Relaxed structures from a DFT study of AsH3 adsorbed on amorphous Al2O3 with 7.2 F per nm²

They can include metastable forms and reference structures, such as a clean host or a free molecule. Learned potentials proposed many of the starting structures, and made any amorphous part.

A slab (Al36AsF8H9O53), relaxed in r2SCAN+rVV10 with the first 52 atoms held:
107
Lattice="10.3634 0 0 -0.0736 10.699 0 0 0 28" pbc="T T F"
H 0.559 4.656 5
H 9.607 0.713 5.199
H 5.632 10.403 5.731
O 0.467 5.129 5.829
O 9.748 10.666 5.761
H 9.216 6.821 6.071
O 5.081 10.394 6.52
H 5.85 3.325 6.611
H 1.074 0.032 6.696
O 8.667 6.339 6.703
O 9.895 2.857 6.856
O 7.309 9.059 6.923
O 7.394 1.112 7.008
O 5.21 2.731 7.013
O 2.407 3.369 7.13
Al 9.449 4.684 7.081
Al 1.776 5.05 7.104
O 2.843 6.349 7.106
Al 8.641 10.293 7.097
O 1.708 0.529 7.281
Al 1.059 2.227 7.485
Al 5.694 1.061 7.626
O 7.882 4.029 7.639
O 9.609 8.793 7.656
Al 8.473 2.212 7.85
Al 5.698 9.097 7.78
Al 8.071 7.673 7.858
O 3.776 9.044 8.201
Al 3.864 3.176 8.336
O 0.419 4.942 8.326
O 9.387 0.712 8.424
Al 3.141 7.388 8.432
O 4.031 1.361 8.509
O 6.329 7.542 8.528
Al 2.936 10.63 8.5
O 5.972 10.427 8.972
Al 6.879 4.149 9.114
O 0.801 2.328 9.245
O 5.134 4.168 9.174
Al 10.305 8.272 9.16
O 1.593 7.613 9.329
O 9.011 7.104 9.36
O 7.605 2.534 9.503
O 2.728 4.054 9.619
Al 0.226 0.58 9.739
O 4.096 6.629 9.674
Al 0.954 4.024 9.782
O 1.936 10.629 9.955
O 7.274 5.504 10.122
Al 5.875 6.843 10.183
O 9.971 9.604 10.252
Al 4.009 4.947 10.604
Al 8.877 5.945 10.707
Al 5.893 10.092 10.683
O 10.068 4.607 10.889
Al 8.132 1.841 11.043
Al 1.988 7.236 11.041
O 9.81 1.267 11.228
O 6.342 8.377 11.211
O 7.013 0.562 11.469
O 2.485 5.626 11.531
O 5.216 5.714 11.64
O 0.305 7.432 11.652
Al 2.601 10.426 11.686
O 4.459 10.548 11.66
Al 10.075 9.137 11.902
O 2.769 8.525 11.979
O 8.051 3.24 12.11
O 2.299 1.426 12.329
O 5.22 2.49 12.303
O 8.612 5.902 12.532
O 0.901 10.178 12.588
Al 9.554 4.277 12.711
Al 0.449 1.198 12.751
Al 5.747 0.691 12.938
F 0.424 3.001 12.93
O 8.84 8.51 12.944
Al 7.055 8.486 12.959
Al 3.616 2.326 13.052
Al 6.638 3.163 13.195
Al 2.264 5.22 13.27
Al 9.97 6.957 13.349
Al 5.139 5.95 13.373
O 0.554 5.429 13.473
O 3.219 3.873 13.592
Al 2.765 8.135 13.721
O 6.601 9.995 13.68
O 6.483 7.056 13.813
O 3.474 6.517 13.857
O 9.519 1.167 14.046
O 6.169 4.642 13.998
F 4.27 1.029 14.059
O 6.821 1.68 14.081
F 1.065 7.872 14.151
Al 7.671 5.643 14.312
O 8.724 4.087 14.396
Al 7.916 0.393 14.66
F 3.429 9.298 14.657
F 9.017 6.734 14.859
Al 9.421 2.625 15.139
F 0.517 2.961 15.843
F 8.238 9.899 15.754
F 8.296 1.82 16.148
As 7.004 5.714 16.883
H 5.554 5.868 17.234
H 7.281 4.518 17.746
H 7.552 6.77 17.794

A slab (Al36AsF8H9O53), relaxed in r2SCAN+rVV10 with the first 52 atoms held:
107
Lattice="10.3634 0 0 -0.0736 10.699 0 0 0 28" pbc="T T F"
H 0.559 4.656 5
H 9.607 0.713 5.199
H 5.632 10.403 5.731
O 0.467 5.129 5.829
O 9.748 10.666 5.761
H 9.216 6.821 6.071
O 5.081 10.394 6.52
H 5.85 3.325 6.611
H 1.074 0.032 6.696
O 8.667 6.339 6.703
O 9.895 2.857 6.856
O 7.309 9.059 6.923
O 7.394 1.112 7.008
O 5.21 2.731 7.013
O 2.407 3.369 7.13
Al 9.449 4.684 7.081
Al 1.776 5.05 7.104
O 2.843 6.349 7.106
Al 8.641 10.293 7.097
O 1.708 0.529 7.281
Al 1.059 2.227 7.485
Al 5.694 1.061 7.626
O 7.882 4.029 7.639
O 9.609 8.793 7.656
Al 8.473 2.212 7.85
Al 5.698 9.097 7.78
Al 8.071 7.673 7.858
O 3.776 9.044 8.201
Al 3.864 3.176 8.336
O 0.419 4.942 8.326
O 9.387 0.712 8.424
Al 3.141 7.388 8.432
O 4.031 1.361 8.509
O 6.329 7.542 8.528
Al 2.936 10.63 8.5
O 5.972 10.427 8.972
Al 6.879 4.149 9.114
O 0.801 2.328 9.245
O 5.134 4.168 9.174
Al 10.305 8.272 9.16
O 1.593 7.613 9.329
O 9.011 7.104 9.36
O 7.605 2.534 9.503
O 2.728 4.054 9.619
Al 0.226 0.58 9.739
O 4.096 6.629 9.674
Al 0.954 4.024 9.782
O 1.936 10.629 9.955
O 7.274 5.504 10.122
Al 5.875 6.843 10.183
O 9.971 9.604 10.252
Al 4.009 4.947 10.604
Al 8.877 5.945 10.708
Al 5.892 10.092 10.682
O 10.068 4.607 10.889
Al 8.131 1.841 11.043
Al 1.988 7.235 11.041
O 9.81 1.266 11.228
O 6.342 8.377 11.212
O 7.012 0.563 11.469
O 2.485 5.626 11.532
O 5.217 5.714 11.641
O 0.304 7.431 11.652
Al 2.601 10.426 11.685
O 4.459 10.549 11.659
Al 10.075 9.136 11.902
O 2.769 8.524 11.979
O 8.05 3.24 12.111
O 2.298 1.425 12.328
O 5.217 2.491 12.303
O 8.611 5.901 12.533
O 0.901 10.177 12.588
Al 9.553 4.276 12.711
Al 0.448 1.196 12.751
Al 5.745 0.692 12.938
F 0.423 3.001 12.93
O 8.84 8.509 12.943
Al 7.055 8.487 12.959
Al 3.614 2.325 13.053
Al 6.635 3.163 13.194
Al 2.264 5.219 13.27
Al 9.97 6.957 13.35
Al 5.139 5.953 13.373
O 0.554 5.429 13.473
O 3.214 3.87 13.596
Al 2.764 8.135 13.72
O 6.599 9.997 13.679
O 6.484 7.056 13.813
O 3.474 6.516 13.857
O 9.518 1.166 14.045
O 6.168 4.643 13.998
F 4.269 1.028 14.059
O 6.819 1.681 14.081
F 1.064 7.872 14.151
Al 7.672 5.643 14.312
O 8.724 4.086 14.396
Al 7.913 0.395 14.662
F 3.425 9.299 14.658
F 9.017 6.735 14.859
Al 9.419 2.624 15.138
F 0.511 2.96 15.848
F 8.234 9.9 15.756
F 8.293 1.816 16.146
As 6.997 5.691 16.882
H 5.581 6.045 17.229
H 7.076 4.417 17.67
H 7.682 6.594 17.863

A slab (Al36AsF8H9O53), relaxed in r2SCAN+rVV10 with the first 52 atoms held:
107
Lattice="10.3634 0 0 -0.0736 10.699 0 0 0 28" pbc="T T F"
H 0.559 4.656 5
H 9.607 0.713 5.199
H 5.632 10.403 5.731
O 0.467 5.129 5.829
O 9.748 10.666 5.761
H 9.216 6.821 6.071
O 5.081 10.394 6.52
H 5.85 3.325 6.611
H 1.074 0.032 6.696
O 8.667 6.339 6.703
O 9.895 2.857 6.856
O 7.309 9.059 6.923
O 7.394 1.112 7.008
O 5.21 2.731 7.013
O 2.407 3.369 7.13
Al 9.449 4.684 7.081
Al 1.776 5.05 7.104
O 2.843 6.349 7.106
Al 8.641 10.293 7.097
O 1.708 0.529 7.281
Al 1.059 2.227 7.485
Al 5.694 1.061 7.626
O 7.882 4.029 7.639
O 9.609 8.793 7.656
Al 8.473 2.212 7.85
Al 5.698 9.097 7.78
Al 8.071 7.673 7.858
O 3.776 9.044 8.201
Al 3.864 3.176 8.336
O 0.419 4.942 8.326
O 9.387 0.712 8.424
Al 3.141 7.388 8.432
O 4.031 1.361 8.509
O 6.329 7.542 8.528
Al 2.936 10.63 8.5
O 5.972 10.427 8.972
Al 6.879 4.149 9.114
O 0.801 2.328 9.245
O 5.134 4.168 9.174
Al 10.305 8.272 9.16
O 1.593 7.613 9.329
O 9.011 7.104 9.36
O 7.605 2.534 9.503
O 2.728 4.054 9.619
Al 0.226 0.58 9.739
O 4.096 6.629 9.674
Al 0.954 4.024 9.782
O 1.936 10.629 9.955
O 7.274 5.504 10.122
Al 5.875 6.843 10.183
O 9.971 9.604 10.252
Al 4.009 4.947 10.604
Al 8.877 5.945 10.708
Al 5.892 10.092 10.683
O 10.068 4.607 10.89
Al 8.132 1.841 11.043
Al 1.988 7.236 11.041
O 9.81 1.267 11.228
O 6.342 8.377 11.212
O 7.012 0.563 11.469
O 2.485 5.626 11.532
O 5.217 5.714 11.641
O 0.305 7.431 11.653
Al 2.601 10.426 11.686
O 4.459 10.549 11.659
Al 10.075 9.137 11.902
O 2.769 8.524 11.98
O 8.05 3.241 12.111
O 2.298 1.425 12.328
O 5.217 2.492 12.302
O 8.611 5.901 12.534
O 0.901 10.178 12.588
Al 9.554 4.277 12.712
Al 0.449 1.197 12.751
Al 5.746 0.691 12.938
F 0.424 3.001 12.931
O 8.84 8.51 12.944
Al 7.055 8.487 12.96
Al 3.615 2.326 13.053
Al 6.636 3.163 13.193
Al 2.265 5.219 13.271
Al 5.14 5.952 13.373
Al 9.971 6.958 13.35
O 0.554 5.43 13.473
O 3.215 3.87 13.597
Al 2.765 8.135 13.721
O 6.599 9.997 13.681
O 6.484 7.057 13.813
O 3.474 6.516 13.857
O 9.519 1.167 14.046
O 6.17 4.643 13.997
F 4.27 1.028 14.058
O 6.82 1.681 14.08
F 1.065 7.872 14.152
Al 7.672 5.643 14.31
O 8.724 4.087 14.397
Al 7.915 0.396 14.663
F 3.43 9.298 14.658
F 9.018 6.734 14.86
Al 9.42 2.624 15.139
F 8.239 9.897 15.753
F 0.51 2.96 15.852
F 8.293 1.812 16.143
As 7.006 5.735 16.884
H 5.555 5.882 17.24
H 7.295 4.555 17.766
H 7.548 6.809 17.776

A slab (Al36AsF8H9O53), relaxed in r2SCAN+rVV10 with the first 52 atoms held:
107
Lattice="10.3634 0 0 -0.0736 10.699 0 0 0 28" pbc="T T F"
H 0.559 4.656 5
H 9.607 0.713 5.199
H 5.632 10.403 5.731
O 0.467 5.129 5.829
O 9.748 10.666 5.761
H 9.216 6.821 6.071
O 5.081 10.394 6.52
H 5.85 3.325 6.611
H 1.074 0.032 6.696
O 8.667 6.339 6.703
O 9.895 2.857 6.856
O 7.309 9.059 6.923
O 7.394 1.112 7.008
O 5.21 2.731 7.013
O 2.407 3.369 7.13
Al 9.449 4.684 7.081
Al 1.776 5.05 7.104
O 2.843 6.349 7.106
Al 8.641 10.293 7.097
O 1.708 0.529 7.281
Al 1.059 2.227 7.485
Al 5.694 1.061 7.626
O 7.882 4.029 7.639
O 9.609 8.793 7.656
Al 8.473 2.212 7.85
Al 5.698 9.097 7.78
Al 8.071 7.673 7.858
O 3.776 9.044 8.201
Al 3.864 3.176 8.336
O 0.419 4.942 8.326
O 9.387 0.712 8.424
Al 3.141 7.388 8.432
O 4.031 1.361 8.509
O 6.329 7.542 8.528
Al 2.936 10.63 8.5
O 5.972 10.427 8.972
Al 6.879 4.149 9.114
O 0.801 2.328 9.245
O 5.134 4.168 9.174
Al 10.305 8.272 9.16
O 1.593 7.613 9.329
O 9.011 7.104 9.36
O 7.605 2.534 9.503
O 2.728 4.054 9.619
Al 0.226 0.58 9.739
O 4.096 6.629 9.674
Al 0.954 4.024 9.782
O 1.936 10.629 9.955
O 7.274 5.504 10.122
Al 5.875 6.843 10.183
O 9.971 9.604 10.252
Al 4.009 4.947 10.604
Al 8.877 5.944 10.707
Al 5.892 10.092 10.683
O 10.067 4.606 10.889
Al 8.132 1.841 11.043
Al 1.988 7.236 11.041
O 9.81 1.266 11.228
O 6.342 8.377 11.212
O 7.012 0.563 11.469
O 2.485 5.626 11.531
O 5.216 5.714 11.64
O 0.305 7.432 11.653
Al 2.601 10.426 11.686
O 4.459 10.549 11.66
Al 10.075 9.137 11.903
O 2.77 8.525 11.979
O 8.05 3.241 12.11
O 2.298 1.425 12.328
O 5.217 2.492 12.301
O 8.611 5.902 12.534
O 0.9 10.178 12.588
Al 9.553 4.276 12.712
Al 0.448 1.198 12.752
Al 5.745 0.692 12.938
F 0.424 3.001 12.93
O 8.84 8.51 12.944
Al 7.055 8.487 12.959
Al 3.615 2.326 13.052
Al 6.635 3.163 13.193
Al 2.265 5.219 13.27
Al 9.971 6.958 13.349
Al 5.14 5.951 13.372
O 0.554 5.429 13.471
O 3.215 3.87 13.596
Al 2.766 8.135 13.72
O 6.6 9.997 13.68
O 6.482 7.058 13.813
O 3.474 6.516 13.856
O 9.517 1.167 14.047
O 6.171 4.644 13.995
F 4.269 1.028 14.058
O 6.818 1.681 14.08
F 1.066 7.872 14.151
Al 7.672 5.644 14.309
O 8.724 4.088 14.396
Al 7.913 0.396 14.662
F 3.431 9.297 14.658
F 9.021 6.736 14.859
Al 9.42 2.627 15.14
F 0.515 2.961 15.844
F 8.231 9.903 15.76
F 8.293 1.822 16.147
As 7.045 5.769 16.888
H 5.62 5.599 17.325
H 7.355 7.022 17.648
H 7.655 4.782 17.839
